Relaxed structures from a DFT study of Ir(CH2CH)(C2H4)(acac) adsorbed on Ir(100)

They can include metastable forms and reference structures, such as a clean host or a free molecule. Learned potentials proposed many of the starting structures, and made any amorphous part.

A slab (C9H14Ir126O2), relaxed in rev-vdW-DF2 with the first 75 atoms held:
151
Lattice="13.643 0 0 0 13.643 0 0 0 25" pbc="T T F"
Ir 0 0 6
Ir 2.729 0 6
Ir 5.457 0 6
Ir 8.186 0 6
Ir 10.914 0 6
Ir 0 2.729 6
Ir 2.729 2.729 6
Ir 5.457 2.729 6
Ir 8.186 2.729 6
Ir 10.914 2.729 6
Ir 0 5.457 6
Ir 2.729 5.457 6
Ir 5.457 5.457 6
Ir 8.186 5.457 6
Ir 10.914 5.457 6
Ir 0 8.186 6
Ir 2.729 8.186 6
Ir 5.457 8.186 6
Ir 8.186 8.186 6
Ir 10.914 8.186 6
Ir 0 10.914 6
Ir 2.729 10.914 6
Ir 5.457 10.914 6
Ir 8.186 10.914 6
Ir 10.914 10.914 6
Ir 1.364 1.364 7.929
Ir 4.093 1.364 7.929
Ir 6.822 1.364 7.929
Ir 9.55 1.364 7.929
Ir 12.279 1.364 7.929
Ir 1.364 4.093 7.929
Ir 4.093 4.093 7.929
Ir 6.822 4.093 7.929
Ir 9.55 4.093 7.929
Ir 12.279 4.093 7.929
Ir 1.364 6.822 7.929
Ir 4.093 6.822 7.929
Ir 6.822 6.822 7.929
Ir 9.55 6.822 7.929
Ir 12.279 6.822 7.929
Ir 1.364 9.55 7.929
Ir 4.093 9.55 7.929
Ir 6.822 9.55 7.929
Ir 9.55 9.55 7.929
Ir 12.279 9.55 7.929
Ir 1.364 12.279 7.929
Ir 4.093 12.279 7.929
Ir 6.822 12.279 7.929
Ir 9.55 12.279 7.929
Ir 12.279 12.279 7.929
Ir 0 0 9.859
Ir 2.729 0 9.859
Ir 5.457 0 9.859
Ir 8.186 0 9.859
Ir 10.914 0 9.859
Ir 0 2.729 9.859
Ir 2.729 2.729 9.859
Ir 5.457 2.729 9.859
Ir 8.186 2.729 9.859
Ir 10.914 2.729 9.859
Ir 0 5.457 9.859
Ir 2.729 5.457 9.859
Ir 5.457 5.457 9.859
Ir 8.186 5.457 9.859
Ir 10.914 5.457 9.859
Ir 0 8.186 9.859
Ir 2.729 8.186 9.859
Ir 5.457 8.186 9.859
Ir 8.186 8.186 9.859
Ir 10.914 8.186 9.859
Ir 0 10.914 9.859
Ir 2.729 10.914 9.859
Ir 5.457 10.914 9.859
Ir 8.186 10.914 9.859
Ir 10.914 10.914 9.859
Ir 1.353 1.384 11.781
Ir 4.097 1.379 11.797
Ir 6.822 1.359 11.813
Ir 9.553 1.368 11.797
Ir 12.266 1.369 11.792
Ir 1.375 4.089 11.825
Ir 4.096 4.09 11.833
Ir 6.804 4.075 11.835
Ir 9.547 4.097 11.808
Ir 12.273 4.101 11.803
Ir 1.359 6.819 11.801
Ir 4.097 6.815 11.798
Ir 6.828 6.819 11.807
Ir 9.551 6.821 11.809
Ir 12.278 6.826 11.808
Ir 9.554 9.546 11.81
Ir 1.369 9.561 11.823
Ir 4.107 9.552 11.809
Ir 6.816 9.556 11.825
Ir 12.293 9.556 11.836
Ir 1.366 12.29 11.805
Ir 4.093 12.301 11.828
Ir 6.811 12.274 11.816
Ir 9.558 12.27 11.799
Ir 12.282 12.255 11.822
Ir 10.912 0.002 13.619
Ir 13.606 0.027 13.592
Ir 8.207 2.723 13.627
Ir 10.912 2.73 13.626
Ir 13.613 2.736 13.618
Ir 0 5.461 13.628
Ir 2.728 5.472 13.628
Ir 5.459 5.473 13.633
Ir 8.183 5.455 13.63
Ir 10.914 5.458 13.629
Ir 0.003 8.171 13.637
Ir 2.733 8.153 13.617
Ir 5.46 8.171 13.631
Ir 8.19 8.181 13.632
Ir 10.915 8.185 13.632
Ir 8.201 10.909 13.633
Ir 10.903 10.912 13.64
Ir 8.222 13.634 13.61
Ir 2.662 0.023 13.654
Ir 2.673 2.732 13.729
Ir 0.045 10.939 13.729
Ir 2.734 10.851 13.667
Ir 5.473 10.901 13.689
Ir 5.512 13.608 13.678
Ir 5.494 2.718 13.753
O 2.558 0.53 15.645
Ir 3.948 12.364 15.585
O 5.456 0.428 15.669
C 5.372 1.823 15.737
C 2.73 1.915 15.723
C 4.076 2.498 15.707
C 2.433 10.992 15.702
C 0.98 11.306 15.728
H 0.739 12.359 15.934
H 4.107 3.5 16.142
H 2.704 10.07 16.241
H 7.408 1.995 16.404
H 0.712 2.224 16.395
H 0.399 10.622 16.365
C 6.412 2.357 16.699
C 1.733 2.512 16.691
H 6.421 3.455 16.707
H 1.8 3.608 16.706
H 6.222 11.359 16.707
H 4.908 10.079 16.8
C 5.161 11.141 16.855
C 4.362 12.025 17.644
H 6.193 1.987 17.717
H 1.928 2.119 17.705
H 4.82 12.919 18.077
H 3.497 11.641 18.191

A slab (C9H14Ir126O2), relaxed in rev-vdW-DF2 with the first 75 atoms held:
151
Lattice="13.643 0 0 0 13.643 0 0 0 25" pbc="T T F"
Ir 0 0 6
Ir 2.729 0 6
Ir 5.457 0 6
Ir 8.186 0 6
Ir 10.914 0 6
Ir 0 2.729 6
Ir 2.729 2.729 6
Ir 5.457 2.729 6
Ir 8.186 2.729 6
Ir 10.914 2.729 6
Ir 0 5.457 6
Ir 2.729 5.457 6
Ir 5.457 5.457 6
Ir 8.186 5.457 6
Ir 10.914 5.457 6
Ir 0 8.186 6
Ir 2.729 8.186 6
Ir 5.457 8.186 6
Ir 8.186 8.186 6
Ir 10.914 8.186 6
Ir 0 10.914 6
Ir 2.729 10.914 6
Ir 5.457 10.914 6
Ir 8.186 10.914 6
Ir 10.914 10.914 6
Ir 1.364 1.364 7.929
Ir 4.093 1.364 7.929
Ir 6.822 1.364 7.929
Ir 9.55 1.364 7.929
Ir 12.279 1.364 7.929
Ir 1.364 4.093 7.929
Ir 4.093 4.093 7.929
Ir 6.822 4.093 7.929
Ir 9.55 4.093 7.929
Ir 12.279 4.093 7.929
Ir 1.364 6.822 7.929
Ir 4.093 6.822 7.929
Ir 6.822 6.822 7.929
Ir 9.55 6.822 7.929
Ir 12.279 6.822 7.929
Ir 1.364 9.55 7.929
Ir 4.093 9.55 7.929
Ir 6.822 9.55 7.929
Ir 9.55 9.55 7.929
Ir 12.279 9.55 7.929
Ir 1.364 12.279 7.929
Ir 4.093 12.279 7.929
Ir 6.822 12.279 7.929
Ir 9.55 12.279 7.929
Ir 12.279 12.279 7.929
Ir 0 0 9.859
Ir 2.729 0 9.859
Ir 5.457 0 9.859
Ir 8.186 0 9.859
Ir 10.914 0 9.859
Ir 0 2.729 9.859
Ir 2.729 2.729 9.859
Ir 5.457 2.729 9.859
Ir 8.186 2.729 9.859
Ir 10.914 2.729 9.859
Ir 0 5.457 9.859
Ir 2.729 5.457 9.859
Ir 5.457 5.457 9.859
Ir 8.186 5.457 9.859
Ir 10.914 5.457 9.859
Ir 0 8.186 9.859
Ir 2.729 8.186 9.859
Ir 5.457 8.186 9.859
Ir 8.186 8.186 9.859
Ir 10.914 8.186 9.859
Ir 0 10.914 9.859
Ir 2.729 10.914 9.859
Ir 5.457 10.914 9.859
Ir 8.186 10.914 9.859
Ir 10.914 10.914 9.859
Ir 1.344 1.402 11.789
Ir 4.088 1.37 11.786
Ir 6.822 1.358 11.82
Ir 9.552 1.368 11.802
Ir 12.271 1.369 11.8
Ir 1.372 4.089 11.832
Ir 4.096 4.086 11.833
Ir 6.819 4.087 11.825
Ir 9.549 4.097 11.809
Ir 12.279 4.099 11.81
Ir 1.362 6.817 11.806
Ir 4.096 6.812 11.803
Ir 6.827 6.822 11.806
Ir 9.55 6.823 11.809
Ir 12.278 6.825 11.808
Ir 9.553 9.548 11.809
Ir 1.369 9.557 11.829
Ir 4.102 9.553 11.819
Ir 6.815 9.56 11.828
Ir 12.293 9.556 11.839
Ir 1.351 12.279 11.788
Ir 4.116 12.28 11.801
Ir 6.809 12.283 11.833
Ir 9.557 12.274 11.805
Ir 12.283 12.258 11.828
Ir 2.69 0.002 13.556
Ir 10.918 0.002 13.626
Ir 13.634 0.03 13.603
Ir 8.198 2.726 13.631
Ir 10.912 2.731 13.628
Ir 13.621 2.735 13.631
Ir 0 5.46 13.633
Ir 2.731 5.464 13.633
Ir 5.46 5.466 13.635
Ir 8.184 5.456 13.631
Ir 10.914 5.46 13.629
Ir 0.003 8.169 13.638
Ir 2.732 8.156 13.622
Ir 5.46 8.17 13.633
Ir 8.188 8.184 13.633
Ir 10.914 8.185 13.632
Ir 8.2 10.912 13.635
Ir 10.9 10.912 13.642
Ir 8.219 13.641 13.624
Ir 2.724 2.692 13.709
Ir 5.442 2.704 13.694
Ir 0.042 10.939 13.724
Ir 2.732 10.876 13.675
Ir 5.465 10.903 13.693
Ir 5.484 13.626 13.697
Ir 3.812 12.475 15.59
O 5.237 0.538 15.656
C 4.948 1.933 15.662
C 2.392 10.999 15.708
C 0.927 11.239 15.74
C 3.486 2.32 15.751
H 0.64 12.27 15.989
H 3.415 3.354 16.118
H 2.718 10.093 16.245
H 0.377 10.502 16.344
C 2.485 1.496 16.424
H 6.881 2.331 16.549
H 6.279 11.569 16.531
O 2.506 0.237 16.582
H 5.075 10.174 16.606
C 5.825 2.586 16.721
H 1.196 3.217 16.703
H 5.719 3.679 16.698
C 5.256 11.244 16.737
H 0.398 1.621 16.908
C 1.321 2.194 17.077
C 4.443 12.001 17.61
H 5.53 2.217 17.721
H 4.84 12.917 18.055
H 1.504 2.226 18.164
H 3.626 11.528 18.16

A slab (C9H14Ir126O2), relaxed in rev-vdW-DF2 with the first 75 atoms held:
151
Lattice="13.643 0 0 0 13.643 0 0 0 25" pbc="T T F"
Ir 0 0 6
Ir 2.729 0 6
Ir 5.457 0 6
Ir 8.186 0 6
Ir 10.914 0 6
Ir 0 2.729 6
Ir 2.729 2.729 6
Ir 5.457 2.729 6
Ir 8.186 2.729 6
Ir 10.914 2.729 6
Ir 0 5.457 6
Ir 2.729 5.457 6
Ir 5.457 5.457 6
Ir 8.186 5.457 6
Ir 10.914 5.457 6
Ir 0 8.186 6
Ir 2.729 8.186 6
Ir 5.457 8.186 6
Ir 8.186 8.186 6
Ir 10.914 8.186 6
Ir 0 10.914 6
Ir 2.729 10.914 6
Ir 5.457 10.914 6
Ir 8.186 10.914 6
Ir 10.914 10.914 6
Ir 1.364 1.364 7.929
Ir 4.093 1.364 7.929
Ir 6.822 1.364 7.929
Ir 9.55 1.364 7.929
Ir 12.279 1.364 7.929
Ir 1.364 4.093 7.929
Ir 4.093 4.093 7.929
Ir 6.822 4.093 7.929
Ir 9.55 4.093 7.929
Ir 12.279 4.093 7.929
Ir 1.364 6.822 7.929
Ir 4.093 6.822 7.929
Ir 6.822 6.822 7.929
Ir 9.55 6.822 7.929
Ir 12.279 6.822 7.929
Ir 1.364 9.55 7.929
Ir 4.093 9.55 7.929
Ir 6.822 9.55 7.929
Ir 9.55 9.55 7.929
Ir 12.279 9.55 7.929
Ir 1.364 12.279 7.929
Ir 4.093 12.279 7.929
Ir 6.822 12.279 7.929
Ir 9.55 12.279 7.929
Ir 12.279 12.279 7.929
Ir 0 0 9.859
Ir 2.729 0 9.859
Ir 5.457 0 9.859
Ir 8.186 0 9.859
Ir 10.914 0 9.859
Ir 0 2.729 9.859
Ir 2.729 2.729 9.859
Ir 5.457 2.729 9.859
Ir 8.186 2.729 9.859
Ir 10.914 2.729 9.859
Ir 0 5.457 9.859
Ir 2.729 5.457 9.859
Ir 5.457 5.457 9.859
Ir 8.186 5.457 9.859
Ir 10.914 5.457 9.859
Ir 0 8.186 9.859
Ir 2.729 8.186 9.859
Ir 5.457 8.186 9.859
Ir 8.186 8.186 9.859
Ir 10.914 8.186 9.859
Ir 0 10.914 9.859
Ir 2.729 10.914 9.859
Ir 5.457 10.914 9.859
Ir 8.186 10.914 9.859
Ir 10.914 10.914 9.859
Ir 1.359 1.363 11.805
Ir 4.083 1.363 11.796
Ir 6.821 1.367 11.799
Ir 9.56 1.364 11.798
Ir 12.28 1.364 11.809
Ir 1.363 4.089 11.806
Ir 4.099 4.104 11.818
Ir 6.829 4.096 11.809
Ir 9.549 4.098 11.809
Ir 12.277 4.089 11.805
Ir 1.361 6.813 11.801
Ir 4.108 6.838 11.838
Ir 9.525 6.833 11.827
Ir 12.279 6.818 11.798
Ir 1.359 9.551 11.796
Ir 4.096 9.551 11.812
Ir 6.828 9.552 11.829
Ir 9.555 9.555 11.806
Ir 12.283 9.55 11.8
Ir 1.361 12.282 11.803
Ir 4.098 12.275 11.815
Ir 6.825 12.289 11.814
Ir 9.541 12.272 11.82
Ir 12.28 12.283 11.805
Ir 6.804 6.84 11.87
Ir 2.728 0.001 13.627
Ir 5.452 0.016 13.617
Ir 8.19 0.024 13.621
Ir 10.913 0.001 13.627
Ir 2.72 2.722 13.626
Ir 5.454 2.696 13.61
Ir 8.195 2.721 13.621
Ir 10.915 2.726 13.629
Ir 13.642 2.728 13.627
Ir 2.705 5.453 13.624
Ir 10.926 5.453 13.622
Ir 13.637 5.456 13.623
Ir 0.001 8.188 13.621
Ir 2.698 8.186 13.616
Ir 10.942 8.18 13.613
Ir 0 10.915 13.625
Ir 2.702 10.914 13.618
Ir 10.938 10.914 13.621
Ir 0 13.641 13.628
Ir 5.416 5.372 13.74
Ir 8.215 5.413 13.669
Ir 5.405 10.938 13.695
Ir 8.238 10.934 13.713
Ir 8.234 8.143 13.756
Ir 5.418 8.178 13.762
Ir 6.85 6.744 15.593
C 6.822 10.875 15.626
O 8.212 8.832 15.693
O 5.351 8.91 15.69
C 8.127 10.201 15.724
C 5.479 10.263 15.724
C 5.576 5.118 15.756
H 6.846 11.899 16.005
H 5.995 4.187 16.157
H 4.208 6.766 16.238
H 9.476 6.72 16.386
H 10.141 10.441 16.438
H 3.479 10.609 16.426
H 8.809 5.013 16.605
C 4.993 6.098 16.602
C 8.64 6.089 16.694
C 9.13 10.794 16.692
C 4.506 10.911 16.685
H 9.118 11.892 16.659
H 4.573 12.007 16.65
C 7.665 6.58 17.589
H 5.022 5.959 17.687
H 8.889 10.458 17.716
H 4.723 10.562 17.71
H 7.749 7.596 17.987
H 7.103 5.883 18.212

A slab (C9H14Ir126O2), relaxed in rev-vdW-DF2 with the first 75 atoms held:
151
Lattice="13.643 0 0 0 13.643 0 0 0 25" pbc="T T F"
Ir 0 0 6
Ir 2.729 0 6
Ir 5.457 0 6
Ir 8.186 0 6
Ir 10.914 0 6
Ir 0 2.729 6
Ir 2.729 2.729 6
Ir 5.457 2.729 6
Ir 8.186 2.729 6
Ir 10.914 2.729 6
Ir 0 5.457 6
Ir 2.729 5.457 6
Ir 5.457 5.457 6
Ir 8.186 5.457 6
Ir 10.914 5.457 6
Ir 0 8.186 6
Ir 2.729 8.186 6
Ir 5.457 8.186 6
Ir 8.186 8.186 6
Ir 10.914 8.186 6
Ir 0 10.914 6
Ir 2.729 10.914 6
Ir 5.457 10.914 6
Ir 8.186 10.914 6
Ir 10.914 10.914 6
Ir 1.364 1.364 7.929
Ir 4.093 1.364 7.929
Ir 6.822 1.364 7.929
Ir 9.55 1.364 7.929
Ir 12.279 1.364 7.929
Ir 1.364 4.093 7.929
Ir 4.093 4.093 7.929
Ir 6.822 4.093 7.929
Ir 9.55 4.093 7.929
Ir 12.279 4.093 7.929
Ir 1.364 6.822 7.929
Ir 4.093 6.822 7.929
Ir 6.822 6.822 7.929
Ir 9.55 6.822 7.929
Ir 12.279 6.822 7.929
Ir 1.364 9.55 7.929
Ir 4.093 9.55 7.929
Ir 6.822 9.55 7.929
Ir 9.55 9.55 7.929
Ir 12.279 9.55 7.929
Ir 1.364 12.279 7.929
Ir 4.093 12.279 7.929
Ir 6.822 12.279 7.929
Ir 9.55 12.279 7.929
Ir 12.279 12.279 7.929
Ir 0 0 9.859
Ir 2.729 0 9.859
Ir 5.457 0 9.859
Ir 8.186 0 9.859
Ir 10.914 0 9.859
Ir 0 2.729 9.859
Ir 2.729 2.729 9.859
Ir 5.457 2.729 9.859
Ir 8.186 2.729 9.859
Ir 10.914 2.729 9.859
Ir 0 5.457 9.859
Ir 2.729 5.457 9.859
Ir 5.457 5.457 9.859
Ir 8.186 5.457 9.859
Ir 10.914 5.457 9.859
Ir 0 8.186 9.859
Ir 2.729 8.186 9.859
Ir 5.457 8.186 9.859
Ir 8.186 8.186 9.859
Ir 10.914 8.186 9.859
Ir 0 10.914 9.859
Ir 2.729 10.914 9.859
Ir 5.457 10.914 9.859
Ir 8.186 10.914 9.859
Ir 10.914 10.914 9.859
Ir 1.361 1.366 11.825
Ir 4.09 1.363 11.814
Ir 6.809 1.356 11.843
Ir 9.538 1.376 11.822
Ir 12.274 1.362 11.803
Ir 1.379 4.075 11.832
Ir 4.089 4.09 11.798
Ir 6.813 4.08 11.806
Ir 9.554 4.085 11.807
Ir 12.291 4.093 11.802
Ir 1.356 6.824 11.803
Ir 4.073 6.837 11.779
Ir 6.819 6.826 11.799
Ir 9.547 6.82 11.818
Ir 12.284 6.825 11.803
Ir 6.841 9.538 11.827
Ir 9.547 9.536 11.832
Ir 1.359 9.553 11.804
Ir 4.091 9.551 11.795
Ir 12.276 9.55 11.809
Ir 1.37 12.292 11.826
Ir 4.092 12.28 11.813
Ir 6.812 12.286 11.828
Ir 9.548 12.273 11.805
Ir 12.279 12.275 11.803
Ir 13.623 0 13.629
Ir 10.927 2.728 13.631
Ir 13.627 2.728 13.63
Ir 0.008 5.457 13.627
Ir 2.737 5.49 13.612
Ir 5.427 5.487 13.631
Ir 10.944 5.458 13.615
Ir 0.001 8.189 13.629
Ir 2.72 8.192 13.624
Ir 5.428 8.18 13.611
Ir 10.931 8.184 13.634
Ir 2.731 10.897 13.625
Ir 5.459 10.881 13.618
Ir 8.191 10.924 13.641
Ir 10.915 10.915 13.63
Ir 13.641 10.916 13.628
Ir 8.213 13.628 13.64
Ir 10.916 13.641 13.629
Ir 5.496 2.734 13.668
Ir 8.209 2.712 13.681
Ir 8.236 5.46 13.656
Ir 8.173 8.144 13.725
Ir 2.722 13.614 13.708
Ir 5.477 13.609 13.7
Ir 2.732 2.791 13.75
Ir 6.755 4.331 15.549
O 4.91 0.045 15.62
C 3.556 0.142 15.699
C 2.936 1.493 15.662
O 5.026 2.747 15.657
C 3.639 2.785 15.724
C 8.159 5.793 15.692
C 7.896 7.256 15.742
H 6.86 7.531 15.986
H 1.94 1.516 16.111
H 9.085 5.48 16.204
H 3.51 4.822 16.393
H 8.625 7.81 16.354
H 3.276 11.783 16.432
C 3.12 3.831 16.68
H 2.023 3.867 16.671
C 2.961 12.805 16.692
H 1.864 12.851 16.697
H 7.165 2 16.924
C 7.636 2.981 17.026
H 8.727 2.986 16.955
H 3.466 3.598 17.703
C 6.952 4.045 17.668
H 3.343 13.041 17.701
H 5.952 3.867 18.074
H 7.506 4.851 18.152
